Computed values

We ran HSE06 ΔSCF on r2SCAN+rVV10 geometries on an O atom (bonded to H and C, and to Hf of the surface) of intact adsorbed CF3COOH on a-HfO₂ (6.7 OH/nm²) (coverage = 0.84/nm2) (remark: not checked against measurements; one small patch, and a learned potential made the glass; at best metastable, as a reacted form is lower; a bond of the surface opens) and found that its core-level O 1s binding-energy shift (relative to O bonded to H and C in gaseous CF3COOH) is -3.72 eV.
When an O atom (neighbours Zn at 1.96 Å (which has 4 O), In at 2.05 Å (4 O), Zn at 2.13 Å (5 O), In at 2.15 Å (6 O); 3.6 Å from the defect) at an O vacancy holding one H (charge -1; as H on metal; the missing O was bonded to 1 In and 2 Zn; nearest metals Zn at 1.9 Å, Zn at 2.2 Å, In at 2.4 Å, In at 2.8 Å and Zn at 3.1 Å) in amorphous In-Ga-Zn-O (In:Ga:Zn = 2:1:3) is calculated with LAK ΔSCF on r2SCAN geometries (remark: not checked against measurements; a learned potential made the glass; it may ionize in a larger cell; metals trap two of the electrons, and in HSE06 such forms are almost never as stable as charge +1; without the cell's charged background, about 0.2 eV higher per unit of positive charge), the core-level O 1s binding-energy shift (relative to its element's mean in the defect-free film) is -0.94 eV.
When an O atom (neighbours Zn at 1.87 Å (which has 4 O), Zn at 1.89 Å (4 O), Zn at 1.89 Å (5 O); 1.98 Å from the defect) at an O vacancy (charge +2; the missing O was bonded to 1 Ga and 3 Zn; nearest metals Zn at 1.8 Å, Zn at 2.3 Å, Zn at 2.3 Å, Ga at 2.3 Å and Ga at 3.2 Å) in amorphous In-Ga-Zn-O (In:Ga:Zn = 1:1:4) is calculated with r2SCAN ΔSCF (remark: not checked against measurements; a learned potential made the glass; includes a lasting rearrangement of the glass; without the cell's charged background, about 0.2 eV higher per unit of positive charge), the core-level O 1s binding-energy shift (relative to its element's mean in the defect-free film) is -0.69 eV.
When an O atom (of a hydroxyl; neighbours Ga at 1.85 Å (which has 4 O), Ga at 1.94 Å (5 O); H at 0.969 Å; 0.97 Å from the defect) at interstitial H (charge -1; as a hydroxyl; nearest metals Ga at 2.4 Å, Ga at 2.4 Å, Ga at 2.8 Å, Ga at 3.0 Å and Ga at 3.3 Å) in Ga₂O₃ in the amorphous state is calculated with HSE06 ΔSCF on r2SCAN geometries (remark: a learned potential made the glass; metals trap two of the electrons, and in HSE06 such forms are almost never as stable as charge +1; includes a lasting rearrangement of the glass; without the cell's charged background, about 0.2 eV higher per unit of positive charge), the core-level O 1s binding-energy shift (relative to its element's mean in the defect-free film) is 1.41 eV.
When an O atom (neighbours Zn at 1.91 Å (which has 4 O), Zn at 1.93 Å (4 O), Zn at 2.01 Å (4 O), Ga at 2.23 Å (5 O)) in amorphous In-Ga-Zn-O (In:Ga:Zn = 1:3:2) (defect-free quenched configuration #5) is calculated with HSE06 ΔSCF on r2SCAN geometries (remark: not checked against measurements; a learned potential made the glass), the core-level O 1s binding-energy shift (relative to its element's mean in the defect-free film) is -0.54 eV.
We ran r2SCAN ΔSCF on r2SCAN+rVV10 geometries on an O atom (bonded to S, and to Mo of the surface) of intact adsorbed MeSO3H on 0.5 ML O(3-fold hollow)/Mo(110)-(2×1) (coverage = 0.89/nm2) (remark: not checked against measurements; at best metastable, as a reacted form is lower) and found that its core-level O 1s binding-energy shift (relative to O bonded to S in gaseous MeSO3H, after adding the adsorbate-free surface's work function) is -1.13 eV, its initial-state part of the O 1s shift (relative to O bonded to S in gaseous MeSO3H, after adding the adsorbate-free surface's work function) is 1.46 eV and its final-state (screening) part of the O 1s shift (relative to O bonded to S in gaseous MeSO3H, after adding the adsorbate-free surface's work function) is -2.59 eV.
When an O atom (bonded to 1 Ti at 2.25 Å and 4 Hf at 2.27 to 2.50 Å; 2.2 Å into the monoclinic HfO2(010) from the electrode's outer plane) in a stack of TiN(001)/m-HfO₂(010)/TiN(001) stack is calculated with PBEsol ΔSCF on r2SCAN geometries (remark: atoms' shifts narrowly missed their lab check; one small model of the interface; the stack has a lower, rebuilt form; the shift's zero is unsure by a few tenths of an eV), the core-level O 1s binding-energy shift (relative to the mean line 3 to 5.5 Å from the metal in the monoclinic HfO2(010)) is 0.15 eV, the initial-state part of the O 1s shift (relative to the mean line 3 to 5.5 Å from the metal in the monoclinic HfO2(010)) is 0.52 eV and the final-state (screening) part of the O 1s shift (relative to the mean line 3 to 5.5 Å from the metal in the monoclinic HfO2(010)) is -0.37 eV.
When an O atom (in Cl3H2HfO3Zr; bonded to H, Zr and Hf) of the adsorbed product of the step Zr-O-H* + HfCl4 → Zr-O-HfCl3* + HCl (earlier: ZrCl4 binds at O-H and loses Cl as HCl, then H2O replaces the grafted group's Cl with OH, releasing HCl (three times)) on OH-terminated α-cristobalite SiO₂(101) bearing 4.9 single Si–OH groups per square nanometer (coverage = 0.61/nm2) is calculated with HSE06 ΔSCF on r2SCAN+rVV10 geometries (remark: not checked against measurements; the product may have lower forms), the core-level O 1s binding-energy shift (relative to O bonded to 2 H in gaseous H2O) is -1.40 eV.
When an O atom (neighbours Ga at 1.88 Å (which has 4 O), Ga at 1.89 Å (5 O), Ga at 1.93 Å (5 O)) in amorphous InGaZnO₄ with a low mass density of 5.53 g cm⁻³ (defect-free quenched configuration #7) is calculated with LAK ΔSCF on r2SCAN geometries (remark: not checked against measurements; a learned potential made the glass), the core-level O 1s binding-energy shift (relative to its element's mean in the defect-free film) is 0.45 eV.
We ran LAK ΔSCF on r2SCAN geometries on an O atom (bonded to 4 Al at 1.79 to 2.16 Å; 3.9 Å into the amorphous Al2O3 from the electrode's outer plane) in a stack of TiN(001)/a-Al₂O₃/TiN(001) MIM structure with 5.2 added oxygen atoms per nm² (remark: atoms' shifts narrowly missed their lab check; one small model of the interface; the stack has a lower, rebuilt form; the shift's zero is unsure by a few tenths of an eV) and found that its core-level O 1s binding-energy shift (relative to the mean line 3 to 5.5 Å from the metal in the amorphous Al2O3) is 1.01 eV.
When an O atom (bonded to C and Si, and to Al of the surface) of intact adsorbed SiMe3(OMe) on bare NiAl(110) (coverage 1.08 per nm²) is calculated with PBEsol ΔSCF on r2SCAN+rVV10 geometries (remark: not checked against measurements; the hole is probably overscreened in this small cell), the core-level O 1s binding-energy shift (relative to O bonded to C and Si in gaseous SiMe3(OMe), after adding the adsorbate-free surface's work function) is 0.30 eV.
When an O atom (bonded to 1 Si at 1.67 Å and 1 Hf at 1.92 Å with an angle of 137°; bonded to the added Hf; 2.4 Å into the amorphous SiO2 from the interface) at interstitial Hf (charge -2; 1.1 Å into the amorphous SiO2 from the interface) in a stack of monoclinic HfO2(001) on amorphous SiO2 is calculated with HSE06 ΔSCF (remark: atoms' shifts narrowly missed their lab check; one small model of the interface; includes a wider rearrangement of the stack; atoms move off their sites), the core-level O 1s binding-energy shift (relative to the same atom without the defect) is -3.25 eV.
When an O atom (bonded to 2 Si at 1.61 Å with an angle of 148°; 4.0 Å into the amorphous SiO2 from the interface at the C face (000-1) of 4H-SiC) in a stack of SiO₂/4H-SiC stack with (0001) and (000-1) interfaces (model 4) is calculated with HSE06 ΔSCF (remark: atoms' shifts narrowly missed their lab check; one small model of the interface), the core-level O 1s binding-energy shift (relative to the mean line inside the amorphous SiO2) is 0.16 eV.
We ran HSE06 ΔSCF on an O atom (bonded to 2 Si at 1.63 Å with an angle of 130°; 5.0 Å from the defect's centre; 4.4 Å into the amorphous SiO2 from the interface at the Ga face (0001) of GaN) at an O vacancy (charge 0; 3.6 Å into the amorphous SiO2 from the interface at the Ga face (0001) of GaN) in a stack of SiO2 on the polar faces of GaN (remark: atoms' shifts narrowly missed their lab check; one small model of the interface) and found that its core-level O 1s binding-energy shift (relative to the same atom without the defect) is -0.09 eV.
We ran PBEsol ΔSCF on HSE06 geometries on an O atom (bonded to 2 Zn at 1.85 to 1.87 Å and 1 In at 2.01 Å; 3.8 Å from the defect's centre; at the interface) at an O vacancy with added F (charge +1; 0.8 Å into the amorphous InGaZnO4 from the interface) in a stack of amorphous HfO₂/amorphous InGaZnO₄ heterostructure (remark: atoms' shifts narrowly missed their lab check; one small model of the interface; includes a wider rearrangement of the stack; atoms move off their sites) and found that its core-level O 1s binding-energy shift (relative to the same atom without the defect) is 0.46 eV, its initial-state part of the O 1s shift (relative to the same atom without the defect) is 0.41 eV and its final-state (screening) part of the O 1s shift (relative to the same atom without the defect) is 0.05 eV.
We ran HSE06 ΔSCF on an O atom (bonded to 1 C at 1.39 Å, 1 Al at 1.99 Å and 1 Ga at 2.18 Å; bonded to the added C; 0.2 Å into the amorphous InGaZnO4 from the interface) at C on O's site with added H (charge +3; 0.3 Å into the amorphous InGaZnO4 from the interface) in a stack of amorphous Al₂O₃/amorphous InGaZnO₄ heterostructure (remark: atoms' shifts narrowly missed their lab check; one small model of the interface; includes a wider rearrangement of the stack; atoms move off their sites; a lower structure may be missing) and found that its core-level O 1s binding-energy shift (relative to the mean line inside the amorphous InGaZnO4 without the defect) is 1.40 eV.
We ran HSE06 ΔSCF on r2SCAN geometries on an O atom (neighbours Zn at 1.95 Å (which has 3 O), Zn at 1.98 Å (4 O), Zn at 2.10 Å (3 O), In at 2.22 Å (6 O), Zn at 2.41 Å (4 O); 2.23 Å from the defect) at an O vacancy holding one H (charge -1; as H on metal; the missing O was bonded to 4 Zn; nearest metals Zn at 1.3 Å, Zn at 1.7 Å, Zn at 1.7 Å, Zn at 2.8 Å and In at 3.3 Å) in amorphous indium-zinc oxide (1:3 In:Zn) (remark: not checked against measurements; a learned potential made the glass; it may ionize in a larger cell; metals trap two of the electrons, and in HSE06 such forms are almost never as stable as charge +1; includes a lasting rearrangement of the glass; without the cell's charged background, about 0.2 eV higher per unit of positive charge) and found that its core-level O 1s binding-energy shift (relative to its element's mean in the defect-free film) is -0.61 eV.
We ran PBEsol ΔSCF on r2SCAN geometries on the Rh(Hf) defect in HfZrO₄ (HZO) (Pc, No. 7) (polar orthorhombic phase, Hf and Zr in alternate (001) planes, charge -1, atom: O with 1 Rh at 1.99 Å and 2 Zr at 2.02 to 2.16 Å, 2.0 Å from the defect) (remark: such values missed their lab check) and found that its core-level O 1s binding-energy shift (relative to the same site in the perfect crystal) is 0.13 eV and its core-level O 1s binding-energy shift (relative to the mean over O's sites in the perfect crystal) is -0.10 eV.
We ran PBEsol ΔSCF on r2SCAN geometries on the Ir(Zn) defect in wurtzite zinc(II) oxide (P6₃mc, No. 186) (charge +3, atom: O with 1 Ir at 1.88 Å and 3 Zn at 2.11 to 2.18 Å, 1.9 Å from the defect) (remark: such values missed their lab check; less sure, as charge may have moved towards the hole) and found that its core-level O 1s binding-energy shift (relative to the perfect crystal) is 2.27 eV.
When an O atom (neighbours Zn at 2.01 Å (which has 4 O), In at 2.14 Å (5 O), In at 2.21 Å (6 O), In at 2.23 Å (5 O)) in amorphous In-Ga-Zn-O (In:Ga:Zn = 3:1:2) (defect-free quenched configuration #4) is calculated with LAK ΔSCF on r2SCAN geometries (remark: not checked against measurements; a learned potential made the glass), the core-level O 1s binding-energy shift (relative to its element's mean in the defect-free film) is 0.28 eV.
When an O atom (bonded to 1 Ga at 1.81 Å and 3 Zn at 2.02 to 2.07 Å; 6.9 Å into the amorphous InGaZn4O7 from the interface) in a stack of amorphous HfO2 on amorphous InGaZn4O7 is calculated with r2SCAN ΔSCF on HSE06 geometries (remark: atoms' shifts narrowly missed their lab check; one small model of the interface), the core-level O 1s binding-energy shift (relative to the mean line inside the amorphous InGaZn4O7) is 0.51 eV.
When an O atom (neighbours Ga at 1.85 Å (which has 4 O), Ga at 1.85 Å (4 O), Ga at 2.04 Å (6 O); 2.68 Å from the defect) at an O vacancy (charge +2; the missing O was bonded to 2 In and 1 Ga; nearest metals In at 2.4 Å, Ga at 2.6 Å, Ga at 2.8 Å, In at 3.0 Å and Ga at 3.2 Å) in amorphous In-Ga-Zn oxide (In:Ga:Zn = 1:2:1) is calculated with HSE06 ΔSCF on r2SCAN geometries (remark: not checked against measurements; a learned potential made the glass; without the cell's charged background, about 0.2 eV higher per unit of positive charge), the core-level O 1s binding-energy shift (relative to its element's mean in the defect-free film) is 0.64 eV.
When an O atom (bonded to 1 Hf at 2.05 Å and 2 In at 2.10 to 2.13 Å; at the interface) in a stack of In-terminated InAs(001) capped with HfO₂ is calculated with r2SCAN ΔSCF on HSE06 geometries (remark: atoms' shifts narrowly missed their lab check; one small model of the interface), the core-level O 1s binding-energy shift (relative to the mean line inside the amorphous HfO2) is -0.45 eV.
When an O atom (bonded to 4 Al at 1.87 to 2.25 Å; 2.5 Å into the amorphous Al2O3 from the interface) in a stack of amorphous Al₂O₃/amorphous InGa₃Zn₂O₈ heterostructure is calculated with HSE06 ΔSCF (remark: atoms' shifts narrowly missed their lab check; one small model of the interface; includes this model's interface dipole), the core-level O 1s binding-energy shift (relative to the mean line inside the amorphous InGa3Zn2O8) is 1.12 eV.